DFT results

## filled skutterudite CaOs4Sb12 in Im-3, No. 204
r²SCAN results
formation energy: -0.16 eV per atom

## BaZnGa in P-6m2, No. 187
r²SCAN results
formation energy: -0.37 eV per atom

## TaMo3 in Fm-3m, No. 225
r²SCAN results
formation energy: -0.12 eV per atom

## 4H(a)-TaSe2
r2SCAN+rVV10 results
formation energy: -0.94 eV per atom

## RhTiSbO6 in P312
r²SCAN results
formation energy: -1.95 eV per atom

## La3BiO6 in R-3
r²SCAN results
formation energy: -3.05 eV per atom

## HgGa4Sb4Te in R3m, No. 160
HSEsol results
formation energy: -0.23 eV per atom

## Nb3B4 in Immm, No. 71
r²SCAN results
formation energy: -0.84 eV per atom

## Zr2Zn in I4/mmm, No. 139
vdW-DF-cx results
formation energy: -0.18 eV per atom

## Y2Ru3Ga9 in Cmcm, No. 63
r²SCAN results
formation energy: -0.58 eV per atom

## BiScTe2 in R-3m
r2SCAN+rVV10 results
formation energy: -0.78 eV per atom

## Ge2AsTe6 in C2/c, No. 15
r2SCAN+rVV10 results
formation energy: 0.06 eV per atom

## Ca7SiN6 in Pbcn
r²SCAN results
formation energy: -1.16 eV per atom

## Sc5Ga2Bi2 in Cmce, No. 64
r2SCAN+rVV10 results
formation energy: -0.79 eV per atom

## Sr5CaO6 in C2/m, No. 12
r²SCAN results
formation energy: -3.00 eV per atom

## SiAs4Se4 in P-3m1, No. 164
r2SCAN+D4 results
formation energy: -0.02 eV per atom

## La2(CN2)NCl in Cmmm
r²SCAN results
formation energy: -1.60 eV per atom

## LaIn5 in Immm, No. 71
r²SCAN results
formation energy: -0.39 eV per atom

## Cr3(PO4)2 in P21/c
r2SCAN+U results
formation energy: -2.29 eV per atom

## La3Sn in Pm-3m, No. 221
r2SCAN+rVV10 results
formation energy: -0.58 eV per atom

## Ti3Pd2 in P4/mmm, No. 123
r²SCAN results
formation energy: -0.44 eV per atom

## Ba2SrZn2P4 in C2/m, No. 12
r²SCAN results
formation energy: -1.03 eV per atom

## SmBiTe3 in R3m, No. 160
r2SCAN+D4 results
formation energy: -0.96 eV per atom

## BaBi2O5 in Cmcm
r²SCAN results
formation energy: -1.58 eV per atom

## Sr2Zr7O16 in R-3
r2SCAN+rVV10 results
formation energy: -3.75 eV per atom

## BaSn3O4 in R3m
r²SCAN results
formation energy: -1.70 eV per atom

## Sr2CdSbP in Cmc2_1, No. 36
r2SCAN+rVV10 results
formation energy: -1.06 eV per atom

## ZrCoP in Pnma, No. 62
r2SCAN+rVV10 results
formation energy: -1.17 eV per atom

## CoRu3 in P63/mmc
LDA results
formation energy: 0.04 eV per atom

## Ba3Sr3Sb2N2 in P6_3/mmc, No. 194
r²SCAN results
formation energy: -1.10 eV per atom

## MnWO4 in P2/c
r²SCAN results
formation energy: -2.31 eV per atom
measured: formation enthalpy = -1305 kJ/mol (monoclinic, 298 K)

## W4Ni2C in Fd-3m
r²SCAN results
formation energy: -0.07 eV per atom